When ordered AgCl₀.₅Br₀.₅ (space group #166) is calculated with GFN1-xTB (tight binding), the calculated bandgap is 1.79 eV.
When ordered Sr₀.₅Ba₀.₅O (space group #166) (under an applied pressure of 4 GPa) is calculated with PBEsol, the calculated bandgap is 2.49 eV.
We ran PBE on Zn₆Se₅Te (space group #156) and found that its calculated bandgap is 0.38 eV.
We ran PBEsol on AgLaTiO₄ (space group #107) and found that its calculated bandgap is 1.57 eV.